Simulation summary

Q: What does r²SCAN give for tantalum mononitride (Fm-3m) (remark: not checked against measurements)?
A: The bulk ballistic conductance per area at 300 K (along [1-21]) is 1.65 ×10¹⁵ S/m².